Computed values

Zr2PdAgF11 [C2/m, No. 12]
functional: r2SCAN shifted to the HSE06 gap
refractive index at 589 nm (along c): 1.54
refractive index at 589 nm (along b): 1.58
refractive index at 589 nm (perpendicular to the bc plane): 1.62

GdSiO4H [P21/c, No. 14]
functional: r2SCAN shifted to the HSE06 gap
refractive index at 589 nm (nearly perpendicular to the bc plane): 1.70
refractive index at 589 nm (at 8° from c): 1.73
refractive index at 589 nm (along b): 1.75